Calculated properties

crystal; symmetry; case; theory; remark; substitutional energy [eV]
4Hb-TaSe2; P63/mmc; Re substituting for Ta (site 2 of 2), 1 in 12; rVV10; -; 1.07
trigonal ordered In₀.₅Al₀.₅As₀.₇₅Sb₀.₂₅; P3m1, no. 156; Se dopant on a Sb site, substituted fraction x = 1/4; PBEsol; doubtful; -0.43